Calculated properties

* InGaZnO<sub>4</sub> in the amorphous state, In atom (bonded to 6 O at 2.14 to 2.38 Å), defect-free, melt-quenched sample 6: r2SCAN meta-GGA (remark: such values missed their lab check, which had only other elements; a learned potential made the glass) ¹¹⁵In quadrupolar coupling constant C_Q -203 MHz, quadrupolar asymmetry 0.24